DFT results

compound & space group & case & theory & remark & result \\
\hline
Ta monomer on Al(111) & - & - & r2SCAN+rVV10 & this method missed its lab check on barriers & E$_{d}$ (hopping, easiest direction) 0.138 eV \\
NiSi$_{2}$ & - & (553) facet, fluorite structure, unreconstructed, terrace ending in a whole Si-Ni-Si layer, vicinal to (111), third lowest-energy edge termination in PBEsol at midway chemical potentials, whose least coordinated atom is Si with 4 neighbours, with 1 more Si atom per period than the crystal and its terraces would have & RPBE on rescaled PBEsol geometries & not checked against measurements & work function 4.7 eV \\
(010) facet of YF$_{3}$ & - & ligand transfer F* + Hacac → acac* + HF, which hands acac to a top Y atom (originally bonded to 8 F), cell area 1.66 nm² & ωB97M-V//r2SCAN+rVV10 & not checked against measurements & adsorption energy of the unreacted molecule (negative = exothermic) -1.43 eV; net reaction energy including product desorption, relative to the separated reactants -0.13 eV; energy of reaction from the isolated reactants to the adsorbed products, without desorption -0.93 eV; desorption energy of the gaseous reaction product 0.80 eV \\
bare W(100) & - & one impact of a neutral 15 eV He atom, incident along the normal, on a line that passes 1.63 Å from W at the top and 1.06 Å from W 1.5 Å below the top, slab at 0 K & r2SCAN molecular dynamics & one trajectory, not a mean & maximum penetration depth of He below the topmost surface atom (negative if above it) 2.31 Å; closest approach d$_{min}$ of the incident particle to any W atom 1.18 Å; peak recoil kinetic energy of any single W atom in the slab 1.37 eV \\
the gas-phase reaction [GaCl2(OMe)]2 → 2 GaCl2(OMe) & - & - & ωB97M-V//PBE0-D3(BJ) & not checked against measurements & ΔH_298K of dissociation 223.4 kJ mol⁻¹; ΔG$_{r}$ at 298 K and 1 bar 162 kJ mol⁻¹; ΔG$_{r}$ at 500 K and 1 bar 118 kJ mol⁻¹; ΔG$_{r}$ at 700 K and 1 bar 74 kJ mol⁻¹ \\
Si(001)–Si$_{3}$N$_{4}$ interface & - & Si atom (bonded to 3 N at 1.69 to 1.78 Å and 1 Si at 2.31 Å; 2.5 Å from the defect's centre; 1.2 Å into the amorphous Si3N4 from the interface) at an N vacancy (charge -1; 3.3 Å into the amorphous Si3N4 from the interface) in a stack & HSE06 ΔSCF & atoms' shifts narrowly missed their lab check; one small model of the interface; the frozen core made Si's shifts 12% too large in test molecules; includes this model's interface dipole & Si 2p XPS chemical shift from the mean binding energy inside the defect-free silicon 0.88 eV \\
P42/nmc-phase ZrO$_{2}$ whose cation sites are 3.12% Mg and whose O sites are 1.56% vacant, the vacancies compensating the dopant & - & ε$_{xx}$ = ε$_{yy}$ = 0% referred to the polar phase's (001) plane, this phase's own lowest-energy orientation, one SQS realization, Zr$_{31}$MgO$_{63}$ & r2SCAN+rVV10 & this method missed its lab check & energy above the polar Pca2_1 film 22.3 meV per formula unit \\
4-atom zinc nucleus on the clean α-Al$_{2}$O$_{3}$(0001) surface & - & lowest total energy among the structures sampled, no cluster-surface reaction & HSE06+D3(BJ)//r2SCAN+rVV10 & the same calculation in r2SCAN+rVV10 missed its lab check; the program warned about an electronic state & island binding energy per atom with respect to well-separated adatoms (> 0 if bound) 0.41 eV \\
gas-phase reaction cyclo[C(CH3)(SiI3)CHCHCHCH] → cyclo[C(CH2)CHCHCHCH] + SiHI3 & - & - & CCSD(T)//PBE0-D3(BJ) & the same calculation in ωB97M-V missed its lab check on main-group barriers & transition-state enthalpy relative to reactants at 298 K, one step 323.7 kJ mol⁻¹ \\
clean TiC(100) surface & - & reaction SiMe3(NMe2) → C5H14NSi* + H* (by C-H scission; SiMe3(NMe2) = (dimethylamino)trimethylsilane), 1.21 nm² supercell, gas pressure 10 Pa & transition-state theory on rev-vdW-DF2//r2SCAN+rVV10 & this method missed its lab check on sticking probabilities; with estimated vibrations & log10 of the forward rate constant from the adsorbed state (s⁻¹) at 250 °C 1.1 \\
the reaction Ru(cymene)(tmm)* → Ru(CH2C(CH)CH2)(cymene)* + H* on Ru(0001) precovered with 10.1 H per nm² & - & 1.59 nm² cell, cymene: p-cymene, tmm: trimethylenemethane & harmonic transition-state theory on rev-vdW-DF2 & this method missed its lab check on clean surfaces' barriers; the search may have missed a lower arrangement of the layer; any barrier to entering the layer is left out; may be too fast, as any rise to the separated fragments isn't counted & log10 of the reactive sticking probability at 300 °C, assuming no blocking by the layer 0.0 \\
Co & #194 & cleavage through a sheet of S on Co sites in the (0001) plane, sulfur sheet concentration 4.78/nm², equivalent to 1 in every 4 primitive planar cells, neutral supercell, split at an interlayer distance of 1.98 Å & r2SCAN on rescaled PBEsol geometries & not checked against measurements & change in work of separation per S solute atom vs. the undoped crystal, without surface relaxation -1.71 eV; ideal cleavage strength (rigid separation, estimated at the opening where the PBEsol stress peaks) 24.2 GPa; relative change in peak traction with respect to the pure crystal, estimated at the PBEsol peak opening -30.2 % \\
c-Si & - & O interstitial neighboring a Si vacancy, charge +1, spin 1/2, about C2v symmetry, nucleus: Si with 4 Si at 2.36 to 2.37 Å, 5.76 Å from the atom with the most spin, mean of 2 alike & PBEsol on HSE06 geometries & another electronic state than HSE06's & Voronoi spin population of the atom 0.003 electrons \\
splitting of chemisorbed TiCl$_{2}$ into adsorbed TiCl and a chlorine adatom on Al-terminated Al$_{3}$Ti(110) & - & - & harmonic transition-state theory on r2SCAN+rVV10//rev-vdW-DF2 & the same calculation in rev-vdW-DF2 missed its lab check on barriers & log10 k$_{fwd}$ (s⁻¹) at 200 °C 4.5; log10 k$_{fwd}$ (s⁻¹) at 300 °C 6.0; log10 k$_{fwd}$ (s⁻¹) at 400 °C 7.0; log10(k$_{rev}$/s⁻¹) at 300 °C, per site at unit coverages 10.7 \\
MoO(CH$_{3}$)Cl adsorbed on the Mo(110) surface & - & - & rev-vdW-DF2 & this method missed its lab check; some starts fell apart, so it may be short-lived & formation energy (reference states: Mo(s), CH$_{4}$(g), HCl(g), H$_{2}$O(g), H$_{2}$(g)) -2.09 eV \\
zinc-blende BP & F-43m & Mg on B's site & HSE06 & not checked against measurements & (0/-) CTL above the VBM 0.57 eV; (0/-) CTL below the CBM 1.39 eV \\
α-cristobalite SiO$_{2}$(101) surface with 4.9 single silanol groups per nm² & - & C atom (in C4H13N2OSn; bonded to 3 H and N; one of 4 alike) of the adsorbed product of the step O-Sn(NMe2)3* + H2O → O-Sn(NMe2)2(OH)* + HNMe2 (earlier: Sn(NMe2)4 binds at O-H and loses NMe2 as HNMe2), surface concentration Γ = 0.61 nm⁻² & r2SCAN ΔSCF on r2SCAN+rVV10 geometries & not checked against measurements; the product may have lower forms & C 1s core-level shift (CLS) referenced to C with 3 H and one N as bonded neighbors in the isolated Sn(NMe2)4 molecule 0.26 eV; initial-state C 1s binding-energy shift vs. C bound to 3 H and N in gas-phase TDMASn 0.85 eV; final-state (screening) part of the C 1s shift (relative to C bonded to 3 H and N in gaseous Sn(NMe2)4) -0.59 eV \\
H$_{2}$O$_{2}$ adsorbed on hydroxylated m-ZrO$_{2}$(-111), 4.5 bridging OH nm⁻² & - & non-dissociative adsorption, θ = 0.75 nm⁻² & rev-vdW-DF2//r2SCAN+rVV10 & not checked against measurements; at best metastable, as a reacted form is lower in r2SCAN+rVV10; a bond of the surface opens & adsorption energy E$_{ads}$ (negative = exothermic) -1.28 eV \\
clean (110) surface of copper & - & inhibitor layer of (dimethylamino)trimethylsilane (bound by SiMe3(NMe2) → SiC5H14N* + ½ H2), supercell area of 1.08 nm² & optB88-vdW//r2SCAN+rVV10 & r2SCAN+rVV10 missed its lab check on layers' densities and losses & differential reaction energy per molecule between coverages of 0 and 0.9 nm⁻² -0.63 eV; differential reaction energy per molecule between coverages of 0.9 and 1.9 nm⁻² -0.61 eV; differential reaction energy per molecule between coverages of 1.9 and 2.8 nm⁻² 0.65 eV \\
distorted cubic TaN(100) without adsorbates & - & O atom (bonded to O, and to Ta of the surface; one of 2 alike) of intact adsorbed O2, surface concentration Γ = 0.65 nm⁻² & RPBE ΔSCF on r2SCAN+rVV10 geometries & not checked against measurements; the thin slab distorts; the surface is metastable, as it has a lower form; the slab is probably too thin, so it may be 0.4 eV off; at best metastable, as a reacted form is lower & XPS chemical shift of O 1s vs. O bonded to 2 H in H$_{2}$O(g) (adsorbate-free surface work function added) -5.85 eV \\
reaction Mo((CH3)3CN)2(N(CH3)2)2* → Mo(CH3C(CH2)(CH3)N)((CH3)3CN)(N(CH3)2)2* + H* on Si-terminated Mo3Si(110) & - & - & RPBE//rev-vdW-DF2 & this method puts whole depositions too far uphill & ΔE$_{r}$ (each adsorbed species calculated separately) 0.35 eV \\
scandium-doped wurtzite GaN (8.33% of cation sites) & - & (0001)-oriented film at +3% biaxial strain, single Ga$_{44}$Sc$_{4}$N$_{48}$ special quasirandom structure & r2SCAN+rVV10 & - & mean Bader charge on Ga atoms 1.65 e; mean Bader charge on Sc atoms 1.92 e; mean Bader charge on N atoms -1.67 e \\
Ce-doped m-ZrO$_{2}$ (P21/c), 6.25 cat% Ce & - & ε$_{xx}$ = ε$_{yy}$ = 0% referred to the polar phase's (001) plane, this phase's own lowest-energy orientation, one SQS realization, Zr$_{30}$Ce$_{2}$O$_{64}$ & r2SCAN+rVV10 & not checked against measurements & energy above the polar Pca2_1 film -16.3 meV per formula unit \\
MoSi$_{2}$ & #139 & Ru dopant on a Si site, chemical potentials bounded by the elemental phases or spontaneous vacancy formation, competing compounds not considered & r2SCAN & not checked against measurements; may not be converged with the cell's size & dissolution energy of Ru from bulk Ru (Mo-rich) 2.85 eV; dissolution energy of Ru from bulk Ru (Si-rich) 3.55 eV \\